Calculated properties

| crystal | space group | system | functional | remark | result |
|---|---|---|---|---|---|
| RbYSSe | R3m | - | LMBJ | - | directionally averaged hole effective mass (harmonic mean) 0.726 mₑ |
| Sc2GeS4 | R-3m | - | PET-OMat-S+D3(BJ) (machine-learned potential) | - | average volume per atom 22.2 Å3/atom |
| V2Pd | P4/nmm | at a pressure of 4 GPa | LDA | - | average volume per atom 12.9 Å3/atom |
| Rb2NaGaI4 | P2/m | at a pressure of 4 GPa | r2SCAN+SOC | - | average volume per atom 35.2 Å3/atom |
| TaMoSe2Te2 | P3m1 | +1.6% biaxial strain parallel to (0001), zero out-of-plane strain | r2SCAN+rVV10 | - | average nearest-neighbour interatomic distance 2.644 angstrom; shortest center-to-vertex distance in the Mo coordination polyhedron 2.577 angstrom; longest center-to-vertex distance in the Mo coordination polyhedron 2.734 angstrom |
| SnGe5Se5Te | P3m1 | - | optB88-vdW | doubtful: it includes the strain energy of another functional's geometry | ΔHf -0.26 eV/atom |
| BSi2Sb | I-42d | - | PBEsol | without LO-TO splitting | highest-frequency Γ mode without LO–TO splitting 704 cm⁻¹ |
| KRbSrCd2S4 | Cm | - | PET-OMat-S+D3(BJ) (machine-learned potential) | - | average volume per atom 27.5 Å3/atom |
| Mg3Ga2O6 | R3m | - | PBEsol+D3(BJ) | - | ΔHf -2.40 eV/atom |
| ordered PdGe0.5Si0.5 | Pmc21 | - | PBEsol | - | average volume per atom 15.2 Å3/atom |
| In2Ga4AlP7 | Imm2 | - | PET-MAD-S 1.6 (machine-learned potential) | - | Debye temperature ΘD from the average sound velocity 384.8 K |
| CsRbSeF6 | P3m1 | - | HSE06 | without LO-TO splitting | highest-frequency Γ mode without LO–TO splitting 556 cm⁻¹ |